Simulation summary

compound, space group, functional, magnetic moment per atom [μB/atom]
tetragonal Re2B, "I4/mcm, No. 140", r²SCAN, 0.00
rhombohedral YCu3Te3, "R-3, No. 148", r2SCAN+rVV10, 0.00
orthorhombic CrTi2VO8, "Cmmm, No. 65", r²SCAN, 0.00
monoclinic Be2BPS6, "C2, No. 5", HSEsol, 0.00